DFT results

We ran r2SCAN+rVV10 on orthorhombic Li2CN2 (lithium cyanamide) in Pnnm, #58 and found that its incompressibility is 55 GPa. When CdNiF6 in R-3 is calculated with r2SCAN+rVV10, the incompressibility is 22 GPa. We ran r2SCAN on monoclinic BaEuSi2O6 in P2_1, #4 and found that its incompressibility is 61 GPa. We ran r2SCAN on rhombohedral BiGaO3 in R3c, #161 and found that its incompressibility is 117 GPa. We ran r2SCAN on tetragonal SrCoZnIn4 in P4/mmm, #123 and found that its incompressibility is 50 GPa. When Zr2Al3C4 (P63mc) is measured, the bulk modulus is 195 GPa (ceramic). We ran r2SCAN on trigonal Zr2Al3C4 in P3m1, #156 and found that its incompressibility is 198 GPa. We ran r2SCAN on hexagonal NbAu2 in P6/mmm, #191 and found that its incompressibility is 197 GPa. We ran r2SCAN on hexagonal Pt2ZrAl in P6_3/mmc, #194 and found that its incompressibility is 192 GPa. When cubic K2TcBr6 in Fm-3m, #225 is calculated with r2SCAN+rVV10, the incompressibility is 19 GPa. When rhombohedral ScSiTe3 in R-3, #148 is calculated with r2SCAN+rVV10, the incompressibility is 26 GPa. When NaTaO3 in R3c is calculated with r2SCAN, the incompressibility is 141 GPa. When cubic Nb4O3 in Pm-3m, #221 is calculated with PBE, the incompressibility is 241 GPa. When trigonal CaAl2Si2 in P-3m1, #164 (non-spin-polarized) is calculated with r2SCAN, the incompressibility is 67 GPa. We ran r2SCAN+rVV10 on VReO6 in Pc and found that its incompressibility is 49 GPa. When tetragonal LuHfIrZn in P4/nmm, #129 is calculated with r2SCAN, the incompressibility is 129 GPa. When TlBiCd3Te5 in R3m is calculated with r2SCAN+rVV10, the incompressibility is 38 GPa. We ran r2SCAN+U on orthorhombic Cr2O3F in Amm2, #38 and found that its incompressibility is 208 GPa. When NiPd2Be2 in I4/mmm is calculated with r2SCAN, the incompressibility is 186 GPa. We ran r2SCAN on tetragonal Lu4ZrTl3 in I4/mcm, #140 and found that its incompressibility is 73 GPa. When CoTaO4 in I41md (no spin) is calculated with r2SCAN+U, the incompressibility is 245 GPa. We ran r2SCAN on tetragonal TiRuOsGe in P4/nmm, #129 and found that its incompressibility is 263 GPa. When cubic MoCo2Be20 in Fd-3m, #227 is calculated with r2SCAN, the incompressibility is 150 GPa. We ran r2SCAN on orthorhombic Lu2NiSn6 in Cmmm, #65 and found that its incompressibility is 71 GPa. We ran r2SCAN on tetragonal CrAlSi2 in P4_2/mnm, #136 and found that its incompressibility is 130 GPa.